Calculated properties

Ca2CdAsBi (space group Cmc21), (110) surface, 8.6 Å film | DFT (LDA) | ionisation energy: 3.3 eV
Cs4RuO4, (010) film, about 13 Å thick (on the ordered crystal's own axes) | HISS | ionisation energy: 4.7 eV
AuAlClBr3 (space group P1, #1), ultrathin sheet, 2 layers | r2SCAN+D3(BJ) (remark: doubtful) | ionisation energy: 6.8 eV
(11-20)-oriented CaGeSeO6 surface (space group P312, #149), 4.9 Å film | HISS+SOC | ionisation energy: 8.3 eV
(110)-oriented ThNiPb surface (space group F-43m, #216), 9.3 Å film | DFT (r2SCAN) | ionisation energy: 3.5 eV
Y2Ge3N4O3, (100) film, about 8 Å thick (on the ordered crystal's own axes) | DFT (LDA) | ionisation energy: 4.8 eV
(010)-oriented TlCdSb surface (space group Pnma, #62), 9.9 Å film | DFT-PBEsol | ionisation energy: 4.1 eV
BaPdO3 (space group P63mc), (10-10) surface, 4.9 Å film | r2SCAN+D3(BJ) | ionisation energy: 3.6 eV